PET-MAD-S 1.6 (machine-learned potential) run on Ba2Au2In (#71) finished: bulk modulus = 39 GPa
DFT-PBEsol run on CaMg2Bi2 (#164), (0001)-plane biaxial strain: +1.5% finished: energy relative to the unstrained cell = 3.291 meV/atom, mean in-plane stress, positive in tension = 1.185 GPa